When a Ga atom (neighbours O at 1.83, 1.85 and 1.92 Å; H at 1.57 Å; nearest metal Ga at 2.88 Å; 1.57 Å from the defect) at an O vacancy holding one H (charge -1; as H on metal; the missing O was bonded to 1 In and 3 Ga; nearest metals Ga at 1.8 Å, Ga at 2.2 Å, In at 2.2 Å, Ga at 2.4 Å and Ga at 3.0 Å) in In-Ga-Zn oxide (amorphous, 1:3:2 metal atomic ratio) is calculated with LAK on r2SCAN geometries (remark: such values missed their lab check; a learned potential made the glass; metals trap two of the electrons, and in HSE06 such forms are almost never as stable as charge +1; includes a lasting rearrangement of the glass), the ⁷¹Ga quadrupole coupling C_Q (eQV_zz/h) is 20.6 MHz and the quadrupole asymmetry parameter η is 0.46.
We ran PBE0-D3(BJ)/SMD//B3LYP-D4 on the aqueous cleavage of the Si-Si bond of SiH3-SiH3 (a cluster model of silicon) by HF2⁻ with NH4⁺ (with 3 additional explicit waters, etchant as a preformed complex at 1 M, direct adduct-free alternative to the lowest pathway located) (remark: this method missed its lab check) and found that its maximum Gibbs energy rise from the reactants or any minimum to a later transition state at 25 °C is 108.4 kJ mol⁻¹.